Simulation summary

Compound; Case; Method; Remark; Shortest bond length O-Hf [Å]; Longest bond length O-Hf [Å]; Bond length O-Hf (to the adsorbate) [Å]
amorphous HfO2 with 6.7 OH groups/nm²; "surface O atom (bonded to 2 Hf, and to Hf of the adsorbate; 1.4 Å below the adsorbate-free surface's top heavy atom) beside the adsorbed product of the step O-Hf(NEtMe)3* + H2O → O-Hf(NEtMe)2(OH)* + HNEtMe (earlier: Hf(NEtMe)4 binds at O-H and loses NEtMe as HNEtMe), coverage 0.84 per nm²"; r2SCAN+rVV10; "one small patch, and a learned potential made the glass; the product may have lower forms"; 2.05; 2.09; 2.12